{"compound": "InGaZnO4 in a low-density amorphous state at 5.24 g/cm³", "system": "O atom (bonded to 2 Ga and 1 Zn at 1.81 to 1.92 Å), defect-free, melt-quenched sample 5", "method": "HSE06 on r2SCAN geometries", "remark": "such values missed their lab check; a learned potential made the glass", "¹⁷O C_Q [MHz]": 5.79}